Au8 Hf1 Sc5 (Cmmm); PBEsol; calculated energy gap 0.00 eV
Mg1 Pd1 Ti1 (P4/nmm), neutral antisite Pd on the Ti sublattice (Pd(Ti)), 54-site supercell; r²SCAN+rVV10; electronic DOS in a window of about ±0.4 eV centered on the Fermi energy 0.532 states/eV per atom
Mo3 Se4 Te4 Ti1 (P3m1), Bi substituting for Se (Bi(Se)) (site 2 of 4), sublattice concentration 1/12; rVV10; substitutional energy 1.57 eV
Pt1 Rh2 V1 (1 0 0) (Ama2), t_film = 6.5 Å; PBEsol; electronic DOS in a window of about ±0.2 eV centered on the Fermi energy 1.318 states/eV per atom
HfZr2S6, Sb substituting for Hf in a sheet, 1 in 4; PBEsol (remark: doubtful: the k-mesh, or the interpolation on it, may be too coarse); total magnetization of the cell 0.495 Bohr magnetons; largest local spin magnetic moment μ_spin 0.054 Bohr magnetons
Ba5Ga (P4/mmm); r2SCAN; volume 54.6 Å³ per atom
L12 CrPt3, Cd substituting for Pt (Cd(Pt)), sublattice concentration 1/24; r2SCAN; lattice parameter along the a axis 3.906 Å; mean dopant-site bond length (CN = 12) 2.786 Å; change in average atomic volume 0.896 %
Pt4Pd3 (Immm), (010) surface, 3.9 Å film; r²SCAN+SOC; electronic DOS in a window of about ±0.2 eV centered on the Fermi energy 1.501 states/eV per atom